Computed values

ScAcNa2Se4 (space group No. 10); r2SCAN; low-frequency dielectric constant: 20.1
Ta4CuAu2 (space group Cmmm); PET-OMat-S (machine-learned potential); Voigt–Reuss–Hill shear modulus: 76.00 GPa; E_Hill: 201.4 GPa; VRH Poisson's ratio: 0.325; speed of sound (longitudinal, polycrystalline): 4.226 km s⁻¹; polycrystalline shear wave velocity: 2.150 km s⁻¹; Debye temperature (elastic): 278.8 K